Computed values

We ran vdW-DF-cx on tetragonal LaYMg₄Cd₂ (P4/mmm) (remark: doubtful: it includes the strain energy of another functional's geometry) and found that its excess enthalpy over a mechanical mixture of P4/mmm LaYCd₆ and P4/mmm LaYMg₆ is 23.84 meV per atom.